crystal, space group, method, electronic density of states near the Fermi level (within about 0.2 eV) [states/eV per atom]
KPtF₆ (potassium hexafluoroplatinate(V)), R3̄, DFT (PBEsol), 1.323